formula & symmetry & system & lab value & functional & remark & surface energy [J/m2] \\
\hline
KBa4B3N6 & #229 & (211)-oriented surface & - & r²SCAN & - & 0.69 \\
Fr3KPt2BiSb3 & #11 & (100)-oriented surface & - & r2SCAN+rVV10 & perhaps lowered by a distortion & 0.27 \\
SC16 gallium monoarsenide & - & (312)-oriented surface & GaAs (zinc-blende, F-43m): surface energy = 0.86 J/m² ((110) face) & r²SCAN & - & 0.63 \\
U4Co3Ni & #115 & (113)-oriented surface & - & r²SCAN & - & 2.14 \\
CsZn4Fe5S12 & #1 & (11-1)-oriented surface & - & r²SCAN & perhaps lowered by a distortion & 0.51 \\
TaNb5WBi & #25 & (120)-oriented surface & - & r²SCAN & - & 2.21 \\
Zr5C4Sb & #194 & (0001)-oriented surface & - & r²SCAN & - & 1.46 \\
TiMnOsAl & #216 & (111)-oriented surface & - & r2SCAN+rVV10 & - & 2.41 \\
AuZn & P31m & (3-1-21) surface & - & r²SCAN & - & 0.97 \\
Tl3In2O5(OH)5 & Pmn21 & (010) surface & - & r2SCAN+rVV10 & - & 0.94 \\
LiCaAs & #189 & (10-11)-oriented surface & - & r²SCAN & - & 0.88 \\
Sc29Ta8Ag38Al5 & P4/mmm & (001) surface & - & r²SCAN & - & 1.45 \\
Fe8NiRh7 & Pm-3m & (211) surface & - & r²SCAN & - & 2.26 \\
PdTiO4 & #119 & (100)-oriented surface & - & r²SCAN & - & 0.90 \\
Sm2Nb2O7 & #227 & (111)-oriented surface & - & r²SCAN & - & 0.88 \\
CsK4BaMg8Ga8(NO)F48·2H2O & #1 & (100)-oriented surface & - & r²SCAN & - & 0.66 \\
WMn5Al2 & #123 & (001)-oriented surface & - & r²SCAN & - & 1.71 \\
HfMnGe & #62 & (210)-oriented surface & - & r²SCAN & - & 1.68 \\
NbMoO4 & #29 & (011)-oriented surface & - & r2SCAN+U & perhaps lowered by a distortion & 1.35 \\
Cs2Hg3Sn2 & #199 & (110)-oriented surface & - & r²SCAN & - & 0.24 \\
LaGaAl & #191 & (0001)-oriented surface & - & r²SCAN & - & 1.27 \\
CoAuO2 & #194 & (11-20)-oriented surface, without spin polarization & - & r²SCAN & - & 1.67 \\
Sc2Zr3S5 & P-6m2 & (10-10) surface & - & r2SCAN+rVV10 & - & 1.53 \\
C5H4 & #1 & (110)-oriented surface & - & r2SCAN+rVV10 & - & 0.14 \\